DFT results

MoP (P-6m2), free-standing (10-10) slab, 1.12 nm thick,, 8 atomic layers thick, inequivalent surfaces, P termination on top | PBEsol on rescaled r2SCAN geometries (remark: not checked against measurements) | excess energy over the bulk crystal (0 K) 0.384 eV/atom | excess energy per nominal surface area (0 K) 2.43 J/m²
NiAl (Pm-3m), free-standing 1.42 nm thick (110) film, 7 atomic layers | r2SCAN meta-GGA (remark: not checked against measurements) | excess energy over the bulk crystal (0 K) 0.185 eV/atom | excess energy per nominal surface area (0 K) 1.79 J/m²
Os (P63/mmc), free-standing 0.69 nm thick (11-20) film, 5 atomic layers | RPBE on rescaled r2SCAN geometries (remark: not checked against measurements) | excess energy over the bulk crystal (0 K) 0.971 eV/atom | excess energy per nominal surface area (0 K) 3.73 J/m²
Pd2Si (P-62m), free-standing (11-20) slab, 0.65 nm thick,, 10-atomic-layer slab with inequivalent surfaces, Pd termination on top, cleaved 0.44 Å above the next Pd layer | RPBE on rescaled r2SCAN geometries (remark: not checked against measurements) | excess energy over the bulk crystal (0 K) 0.354 eV/atom | excess energy per nominal surface area (0 K) 1.27 J/m²